{"formula": "orthorhombic antipolar Hf0.25Zr0.75O2 (space group No. 61, Pbca) containing silicon on 3.12% of its cation sites", "case": "stress-free, one quasi-random Zr24Hf7SiO64 cell", "xc": "r2SCAN+rVV10", "mean Bader charge of Si [e]": 3.27, "mean Bader charge of Zr [e]": 2.69, "mean Bader charge of Hf [e]": 2.73, "mean Bader charge of O [e]": -1.36}